Sc₃Ge₇ (space group No. 65) | r²SCAN | interband ε2 (3 eV): 20 | interband ε2 (5 eV): 9.0
BiInSe2 (space group R3m) | r2SCAN+rVV10 | bulk over shear modulus: 2.13 | longitudinal sound speed: 2.65 km/s | transverse sound speed: 1.42 km/s | mean sound speed: 1.59 km/s | Debye temperature: 154 K | minimum lattice thermal conductivity: 0.32 W/(m K)
La₈P₃OTe₄ (space group No. 166) | r2SCAN+rVV10 | states at the Fermi level per eV per atom of its element (La 5d): 0.66 | states at the Fermi level per eV per atom of its element (La 4f): 0.098 | states at the Fermi level per eV per atom of its element (P 3p): 0.058 | states at the Fermi level per eV per atom of its element (O 2p): 0.033 | states at the Fermi level per eV per atom of its element (Te 5s): 0.002 | states at the Fermi level per eV per atom of its element (Te 5p): 0.072
SrMgZn (space group No. 14) | r²SCAN | field gradient Vzz (Sr): -3.22 ×10²¹ V/m² | field gradient's asymmetry (Sr): 0.76 | quadrupole coupling size (Sr): 23.7 MHz | highest NQR line (Sr): 3.76 MHz | field gradient Vzz (Mg): -1.11 ×10²¹ V/m² | field gradient's asymmetry (Mg): 0.86
BiSbTe₂ (space group No. 156) | r2SCAN+rVV10 | nearest neighbours (Bi–Sb): 2.98 Å | nearest neighbours (Sb–Te): 3.00 Å | nearest neighbours (Bi–Te): 3.04 Å
Y4Mg3Al (space group R-3m) | r²SCAN | nearest neighbours (Y–Al): 3.16 Å | nearest neighbours (Y–Mg): 3.19 Å
SrPtTe (space group No. 194) | r2SCAN+rVV10 | field gradient Vzz (Sr): -0.43 ×10²¹ V/m² | field gradient's asymmetry (Sr): 0.00 | quadrupole coupling size (Sr): 3.19 MHz | highest NQR line (Sr): 0.532 MHz | field gradient Vzz (Te): -28.3 ×10²¹ V/m² | field gradient's asymmetry (Te): 0.00
Sc₃CuAu₂ (space group No. 123) | r²SCAN | width of hyperbolic range: 0.00 eV | mean interband ε2 from 800 to 2500 nm: 21
Pt6Ga8Al (space group R-3) | r²SCAN | states at Fermi level with spin-orbit coupling: 0.21 per eV per atom
CsTlHgCl₄ (space group No. 11) | r2SCAN+rVV10 | mean electron mass: 1.80 electron masses
Tl₂InVF₆ (space group No. 2) | HSE06 | sizes of the largest moments within atomic spheres (V): 1.53 μB
Ca₂CoRu₃Si₄ (space group No. 115) | r²SCAN | nearest neighbours (Co–Si): 2.33 Å | nearest neighbours (Ru–Si): 2.33 Å | nearest neighbours (Ca–Co): 3.17 Å